LAK on r2SCAN geometries predicts that an O atom (bonded to 2 Ga and 1 Zn; 2.96 Å from the defect) at an O vacancy holding two H (charge +2; as one H on metal and a hydroxyl; the missing O was bonded to 2 Ga and 1 Zn; nearest metals Ga at 1.7 Å, Zn at 2.0 Å, Ga at 2.9 Å, Zn at 3.0 Å and Ga at 3.3 Å) in amorphous oxide of Ga and Zn in the atomic ratio 1:5 (remark: such values missed their lab check; a learned potential made the glass) has a ¹⁷O NMR quadrupolar coupling parameter C_Q of 4.72 MHz.